Computed values

- perovskite ZnGeO3 in Pnma, Pd-for-Ge substitution, 1 in every 8 substituted: DD-r2SCANH computed maximum bandgap in the neighbourhood of the Fermi energy 4.317 eV, computed E_LUMO − E_HOMO 4.317 eV
- CaO in P6_3/mmc: SCAN computed band gap 3.5 eV; vs observed: CaO (Fm-3m): band gap 7.0 eV
- Li2NbVSe4(11-20) surface in P-6m2, 8.6 Å thick film: HSE06 (remark: doubtful) computed band gap 0.4 eV
- Rh2Pt5 in C2/m: PET-OMat-S (machine-learned potential) bulk modulus K 235 GPa